First-principles data

Within RPBE, diffusion of La along the fcc Rh Σ5 (210)[001] symmetric tilt GB (remark: the same calculation in r2SCAN missed its lab check) is found to have an energy of the substitutional La above the most stable state of La there of 1.14 eV, an energy of the pair of substitutional La and a vacancy on Rh sites above the most stable state of La there of 0.00 eV and an energy of the La interstitial or interstitialcy above the most stable state of La there of 1.98 eV.